In-Ga-Zn oxide (amorphous, 2:1:3 metal atomic ratio), O atom (bonded to 2 Ga and 1 Zn; to 1 Ga and 2 Zn without the defect; 3.64 Å from the defect) at an O vacancy holding one H (charge +1; as H on metal; the missing O was bonded to 1 In, 1 Ga and 1 Zn; nearest metals Zn at 1.9 Å, In at 2.2 Å, In at 3.0 Å, Zn at 3.1 Å and Zn at 3.1 Å) | LAK on r2SCAN geometries (remark: such values missed their lab check; a learned potential made the glass; includes a lasting rearrangement of the glass) | nuclear quadrupole coupling constant C_Q of ¹⁷O: 5.39 MHz
amorphous gallium zinc oxide with an atomic Ga:Zn ratio of 5:1, O atom (neighbours Ga at 1.93 Å (which has 4 O), Ga at 1.95 Å (5 O), Ga at 1.95 Å (3 O), Zn at 2.37 Å (6 O); 2.67 Å from the defect) at an O vacancy (charge 0; the missing O was bonded to 3 Ga; nearest metals Ga at 1.5 Å, Ga at 1.6 Å, Ga at 2.8 Å, Ga at 3.1 Å and Ga at 3.7 Å) | r²SCAN (remark: such values missed their lab check; a learned potential made the glass) | nuclear quadrupole coupling constant C_Q of ¹⁷O: 2.44 MHz | quadrupole asymmetry parameter η: 0.48